formula; case; functional; remark; ground-state spin multiplicity
gaseous Si(OCH2)(OCH3)2(CH2CH2CH3); -; ωB97M-V//ωB97X-D3(BJ); -; 2
gaseous FeCl(CO)3⁻; anion of: tricarbonylchloroiron; ωB97M-V//ωB97X-D3(BJ); -; 3
gaseous Co(C2H4)2⁺; cation of: bis(ethylene)cobalt; ωB97M-V//ωB97X-D3(BJ); -; 3
gaseous RhCp(CO)(PEt3); -; ωB97M-V//PBE0-D3(BJ); -; 1
gaseous VS⁺; cation of: vanadium monosulfide; ωB97M-V//ωB97X-D3(BJ); spin-contaminated; 3
gaseous AsH(OMe)⁻; anion of: hydrido(methoxo)arsenic; ωB97M-V//ωB97X-D3(BJ); -; 1
gaseous RuCl2(CO); name: carbonyldichlororuthenium; ωB97M-V//ωB97X-D3(BJ); -; 3
gaseous Mo(PF3)2⁺; cation of: bis(trifluorophosphine)molybdenum; ωB97M-V//ωB97X-D3(BJ); a ground state's spin is unsure; 6
gaseous Mo(PH3); name: (phosphine)molybdenum; ωB97M-V//ωB97X-D3(BJ); a species has a lower, rearranged form; 7
gaseous HCN; name: hydrogen cyanide; ωB97M-V//ωB97X-D3(BJ); -; 1
gaseous GeCl(OEt); name: chloro(ethoxo)germanium; ωB97M-V//ωB97X-D3(BJ); -; 1
gaseous Mo(NMe2)2⁺; cation of: bis(dimethylamido)molybdenum; ωB97M-V//ωB97X-D3(BJ); -; 4